{"compound": "gaseous BMe3(NCMe)⁺", "system": "doublet, cation of: (acetonitrile)trimethylboron", "method": "ωB97X-D3(BJ)", "highest Hirshfeld spin population on one methyl ligand": 0.66, "Hirshfeld spin population on the acetonitrile ligand": 0.04}
{"compound": "gaseous InMe2Br⁺", "system": "doublet, cation of: bromodimethylindium", "method": "ωB97X-D3(BJ)", "highest Hirshfeld spin population on one methyl ligand": 0.73, "Hirshfeld spin population on the Br atom": 0.06}
{"compound": "gaseous SiMe3(CH2Ph)⁺", "system": "doublet, cation of: (benzyl)trimethylsilane", "method": "ωB97X-D3(BJ)", "highest Hirshfeld spin population on one methyl ligand": 0.03, "Hirshfeld spin population on the benzyl ligand": 0.86}
{"compound": "gaseous GeMe3(OCH2CF3)⁻", "system": "doublet, anion of: trimethyl(2,2,2-trifluoroethoxy)germane", "method": "ωB97X-D3(BJ)", "remark": "the ion is at best metastable", "highest Hirshfeld spin population on one methyl ligand": 0.20, "Hirshfeld spin population on the 2,2,2-trifluoroethoxo ligand": 0.20}